Calculated properties

## La5BiSe4 in I4/m
r2SCAN results
heat of formation: -2.05 eV per atom

## rhombohedral SbGaO₃ in R3m
PBEsol results
heat of formation: -1.60 eV per atom

## SrRu2Ga5 in Immm
PET-OMat-S (machine-learned potential) results
heat of formation: -0.31 eV per atom

## monoclinic CdFe₃N₄ in Pc
MACE-MPA-0 (machine-learned potential) results
heat of formation: 0.16 eV per atom

## monoclinic Rb₂AuCuTe₂ in C2/m
mBEEF results
heat of formation: -0.82 eV per atom

## Rh5Cu2 in Immm
PBEsol results
heat of formation: 0.06 eV per atom

## monoclinic FePtCuNi₂ in Pm, Pm site ordering, fraction of unlike pairs = 43%
r2SCAN results
remark: doubtful: it includes the strain energy of another functional's geometry
heat of formation: 0.02 eV per atom

## trigonal ordered CaAuAs₀.₅Sb₀.₅ in P3m1
SCAN results
remark: doubtful: it includes the strain energy of another functional's geometry
heat of formation: -1.02 eV per atom

## rhombohedral Y₂MnCo₃ in R3̄m
PET-OMat-S (machine-learned potential) results
heat of formation: -0.16 eV per atom

## trigonal AgCuF₆ in P312
LDA results
remark: doubtful: it includes the strain energy of another functional's geometry
heat of formation: -1.34 eV per atom

## trigonal Pb₃S₂Te in P3̄m1, P3m1 site ordering, fraction of unlike pairs = 33%
LDA results
remark: doubtful: it includes the strain energy of another functional's geometry
heat of formation: -0.49 eV per atom

## Cs2BaO2 in P-1
optB88-vdW results
remark: doubtful: it includes the strain energy of another functional's geometry
heat of formation: -1.98 eV per atom